Simulation summary

ScMg₂Ga₃ (P4/mmm) was studied in DFT-r2SCAN, where its plasma energy equals 6.07 eV, its rms Fermi velocity ⟨v_F²⟩^(1/2) equals 8.58 ×10⁵ m/s, its ρ0 × λ equals 12.2 ×10⁻¹⁶ Ω m², its lowest Drude plasma frequency equals 5.59 eV, its ωp,max equals 6.29 eV and its product of resistivity and electron mean free path along the most favourable axis equals 11.2 ×10⁻¹⁶ Ω m².

Within DFT-r2SCAN, Sc₆ZrIn (P4/mmm) is found to have a plasma energy of 1.66 eV, an rms Fermi velocity ⟨v_F²⟩^(1/2) of 1.70 ×10⁵ m/s, a ρ0 × λ of 32.0 ×10⁻¹⁶ Ω m², a lowest Drude plasma frequency of 1.60 eV, an ωp,max of 1.69 eV and a product of resistivity and electron mean free path along the most favourable axis of 31.0 ×10⁻¹⁶ Ω m².

Ba₂Au₁₅Sn₂ (R-3m) was studied in DFT-r2SCAN, where its plasma energy equals 3.72 eV, its rms Fermi velocity ⟨v_F²⟩^(1/2) equals 5.78 ×10⁵ m/s, its ρ0 × λ equals 22.0 ×10⁻¹⁶ Ω m², its lowest Drude plasma frequency equals 3.07 eV, its ωp,max equals 4.76 eV and its product of resistivity and electron mean free path along the most favourable axis equals 14.7 ×10⁻¹⁶ Ω m².

Within DFT-r2SCAN, FeCo₆Rh (Amm2) is found to have a plasma energy of 6.12 eV, an rms Fermi velocity ⟨v_F²⟩^(1/2) of 5.27 ×10⁵ m/s, a ρ0 × λ of 8.52 ×10⁻¹⁶ Ω m², a lowest Drude plasma frequency of 5.90 eV, an ωp,max of 6.52 eV and a product of resistivity and electron mean free path along the most favourable axis of 6.67 ×10⁻¹⁶ Ω m².

Within DFT-r2SCAN, Zr3Zn4 (I4/mmm) is found to have a plasma energy of 4.35 eV, an rms Fermi velocity ⟨v_F²⟩^(1/2) of 4.82 ×10⁵ m/s, a ρ0 × λ of 13.7 ×10⁻¹⁶ Ω m², a lowest Drude plasma frequency of 2.62 eV, an ωp,max of 5.00 eV and a product of resistivity and electron mean free path along the most favourable axis of 10.1 ×10⁻¹⁶ Ω m².

Sc₂ZrPtO (P4/mmm) was studied in DFT-r2SCAN, where its plasma energy equals 4.01 eV, its rms Fermi velocity ⟨v_F²⟩^(1/2) equals 3.59 ×10⁵ m/s, its ρ0 × λ equals 12.4 ×10⁻¹⁶ Ω m², its lowest Drude plasma frequency equals 3.61 eV, its ωp,max equals 4.20 eV and its product of resistivity and electron mean free path along the most favourable axis equals 11.1 ×10⁻¹⁶ Ω m².

Within r2SCAN+rVV10, La6PdSe5 (C2/m) is found to have a plasma energy of 1.79 eV, an rms Fermi velocity ⟨v_F²⟩^(1/2) of 2.77 ×10⁵ m/s, a ρ0 × λ of 44.8 ×10⁻¹⁶ Ω m², a lowest Drude plasma frequency of 1.64 eV, an ωp,max of 1.95 eV and a product of resistivity and electron mean free path along the most favourable axis of 37.9 ×10⁻¹⁶ Ω m².

Y2ZnGa (P4/mmm) was studied in DFT-r2SCAN, where its plasma energy equals 3.78 eV, its rms Fermi velocity ⟨v_F²⟩^(1/2) equals 4.59 ×10⁵ m/s, its ρ0 × λ equals 17.9 ×10⁻¹⁶ Ω m², its lowest Drude plasma frequency equals 3.46 eV, its ωp,max equals 3.93 eV and its product of resistivity and electron mean free path along the most favourable axis equals 16.0 ×10⁻¹⁶ Ω m².